monoclinic magnesium cadmium copper oxide MgCdCu2O4 [#6] by DFT-r2SCAN -> mean density of states in a window of roughly ±0.4 eV centred on EF 0.407 states/eV per atom, spin polarisation of the electronic states near the Fermi level -73.00 %, maximum local spin moment 0.612 Bohr magnetons
TaV4Cr [F-43m] by TPSS -> mean density of states in a window of roughly ±0.4 eV centred on EF 0.726 states/eV per atom
Ti3Hf2C2N3 [I4/mmm], P substituting for C, 25% P by DFT (LDA) -> mean density of states in a window of roughly ±0.4 eV centred on EF 0.390 states/eV per atom
monoclinic NbSi4C5 [#8] by DFT-PBEsol -> mean density of states in a window of roughly ±0.4 eV centred on EF 0.223 states/eV per atom
cubic Si4GeC3 [#215] by DFT (LDA) (remark: doubtful) -> mean density of states in a window of roughly ±0.4 eV centred on EF 0.110 states/eV per atom
tetragonal Cu2Mn2AsSb [#99], neutral copper vacancy (V_{Cu}), 24-atom simulation cell by DFT (LDA) (remark: not the ground state) -> mean density of states in a window of roughly ±0.4 eV centred on EF 0.645 states/eV per atom, spin polarisation of the electronic states near the Fermi level -28.28 %, total magnetization of the cell 28 Bohr magnetons, maximum local spin moment 3.458 Bohr magnetons
rhombohedral HfNbCN [#160] by DFT-r2SCAN -> mean density of states in a window of roughly ±0.4 eV centred on EF 0.321 states/eV per atom
tetragonal SrZrB4C4 [#83], substitutional yttrium impurity at the strontium site (Y_{Sr}), sublattice concentration 1/4 by DFT (LDA) -> mean density of states in a window of roughly ±0.4 eV centred on EF 0.129 states/eV per atom